Computed values

Formula  Space group  System  Theory  Remark  Result
Al6PAs3Sb2  Pm  neutral P-on-As antisite defect (P_As) (site 1 of 3), 24-atom host supercell  r²SCAN  -  mean outward shift of the defect site's first shell of neighbours -0.054 Å; largest shift of a host atom 0.067 Å
AgAuMg2  -  (110)-oriented film, ~9 Å thick, outermost Ag replaced by Cu  r²SCAN  doubtful  density of states within about 0.2 eV of the Fermi level 0.329 states/eV per atom
Ti4C2SbP  P-6m2  -  PBEsol  -  density of states within about 0.2 eV of the Fermi level 0.487 states/eV per atom; shear modulus (Hill average) 98.64 GPa; Young's modulus (Hill average) 248.1 GPa; elastic constant C11 272.3 GPa; elastic constant C12 124.1 GPa; elastic constant C13 107.4 GPa
WO3  P-421m  Zn substituting for W, 1 in 8  r²SCAN  doubtful  substitution energy 11.20 eV
Au4RhSc5  P4/mmm  (110) slab, 4.7-Å-thick slab  r²SCAN+SOC  -  work function 3.65 eV
KCoCl3  -  (10-10) film, about 12 Å thick (on the ordered crystal's own axes), with Cs for the outermost K  PBEsol  -  density of states within about 0.2 eV of the Fermi level 0.848 states/eV per atom; spin polarisation near the Fermi level -94.67 %; largest spin moment on one atom 2.449 μB
Co4Mn  I4/m  -  HSE12  -  calculated band gap 0.00 eV
Al5Pt2Ta  Fmmm  -  r²SCAN  -  volume 15.3 Å³ per atom
Ga6ZrHf  P4/mmm  substitutional Al on the Ga site (Al_Ga) (next to 8 Ga and 4 Hf), site fraction 1/24  r²SCAN+rVV10  -  substitution energy -0.03 eV
MgSiPAs  -  (010)-oriented film, ~8 Å thick ({110} of the parent tetragonal lattice), outermost As replaced by Bi  PBEsol  -  ionization energy 4.84 eV
NiPt2CoFe4  P4mm  -  MACE-MPA-0 (machine-learned potential)  -  volume 12.9 Å³ per atom
Rh3Mn3ScP4  P-6m2  -  PBEsol  -  volume 12.6 Å³ per atom